Simulation summary

* gas-phase ligand exchange WH2Cp2 + SiH2Cl2 → WHCp2Cl + SiH3Cl: ωB97X-D3(BJ) molar activation entropy from infinitely separated reactants along the singlet reaction path at 1 bar and 298 K -159.5 J/(mol K), ZPE(TS) − ΣZPE(isolated reactants) for the singlet path 2.4 kJ/mol
* gas-phase reaction Si(OCH3)3(CH2CH2CH3) + Si(O)(OSiH3)3 → Si(OCH3)3(CH2CH2CH2) + Si(OH)(OSiH3)3, second reactant: a molecular model of a non-bridging oxygen, which is an Si-O radical; surface modeled: silica: ωB97X-D3(BJ) entropy of the doublet transition state relative to the separated reactants at 298 K and 1 bar -225.7 J/(mol K), ΔZPVE from the separated reactants to the doublet TS -1.6 kJ/mol
* the gas-phase oxidative addition MoCp2 + CH4 → MoH(CH3)Cp2: ωB97X-D3(BJ) transition-state entropy relative to the separated reactants at 298 K and 1 bar for the triplet pathway -135.6 J/(mol K), ΔE_ZPE (triplet TS minus separated reactants) -1.8 kJ/mol
* gas-phase reaction WF6 + Si(NH2)4 → W(NHSi(NH2)3)F5 + HF, second reactant: a molecular model of an amino group; surface modeled: silicon nitride: ωB97X-D3(BJ) (remark: another of the model's groups binds in the highest saddle, which may lie too low) molar activation entropy from infinitely separated reactants along the singlet reaction path at 1 bar and 298 K -184.7 J/(mol K), ZPE(TS) − ΣZPE(isolated reactants) for the singlet path 2.3 kJ/mol
* reaction of RhCl(CO)2 with SiH4 to form Rh(SiH3)(CO)2 and HCl in the gas phase: ωB97X-D3(BJ) molar activation entropy from infinitely separated reactants along the singlet reaction path at 1 bar and 298 K -140.8 J/(mol K), ZPE(TS) − ΣZPE(isolated reactants) for the singlet path -3.5 kJ/mol
* gas-phase reaction MoOCl4 + HOSiH2OSiH2OH → MoO(OSiH2OSiH2OH)Cl3 + HCl, second reactant: a molecular model of a pair of neighbouring silanols; surface modeled: silica: ωB97X-D3(BJ) molar activation entropy from infinitely separated reactants along the singlet reaction path at 1 bar and 298 K -194.7 J/(mol K), ZPE(TS) − ΣZPE(isolated reactants) for the singlet path -8.2 kJ/mol
* gas-phase ligand-exchange reaction TiBr4 + Si2H6 → TiHBr3 + SiH3SiH2Br: ωB97X-D3(BJ) molar activation entropy from infinitely separated reactants along the singlet reaction path at 1 bar and 298 K -143.0 J/(mol K), ZPE(TS) − ΣZPE(isolated reactants) for the singlet path 3.3 kJ/mol
* SiH2Cl2 + (CH3)2NNH2 → SiHCl2NHN(CH3)2 + H2 (gas-phase protonolysis): ωB97X-D3(BJ) molar activation entropy from infinitely separated reactants along the singlet reaction path at 1 bar and 298 K -178.9 J/(mol K), ZPE(TS) − ΣZPE(isolated reactants) for the singlet path -7.3 kJ/mol